First-principles data

## a-Al2O3 with OH coverage of 7.2 nm⁻², Al atom (in C2H6Al; bonded to 2 C, and to 2 O of the surface) of reacted AlMe3 (split into C2H6Al (on O) and CH3 (on Al)), coverage 0.90 per nm²
HSE06 ΔSCF on r2SCAN+rVV10 geometries results
remark: its lab check passed, but had no case like this; one small patch, and a learned potential made the glass; the surface is metastable, as it has a lower form; its calibration, in a metal, may not carry over; other products may be lower
E_B(Al 2p3/2) (adsorbate-free surface E_vac = 0, calibrated to one experimental line): 78.31 eV